Calculated properties

Interstitial H (charge 0; as H on metal; nearest metals Zn at 1.8 Å, Ga at 2.2 Å, Zn at 2.4 Å, Zn at 2.6 Å and Ga at 2.7 Å) in a-InGaZnO₄ obtained at a quenching rate of 3 K ps⁻¹ was studied in HSE06 on r2SCAN geometries (remark: not checked against measurements; a learned potential made the glass; this form is never the stable one in HSE06), where its overall ESR hyperfine broadening from In, Ga and H nuclei (standard deviation σ) equals 19.2 mT, its second-moment width √M_2 of the full In, Ga and H ESR hyperfine envelope omitting the nucleus with the largest share of M_2 equals 5.6 mT and its spin participation ratio (as a fraction of a cell of about 170 atoms) equals 0.029.